Calculated properties

adsorbed (CH3)3In on a bare GaSb(110) surface, coverage 0.63 per nm², reacted: split into InC2H6 (on Sb) and CH3 (on Ga), 1 In-C bond opened | r2SCAN+rVV10 | shortest In-Sb bond length between adsorbate and surface 2.82 Å | shortest C-Ga bond length between adsorbate and surface 1.98 Å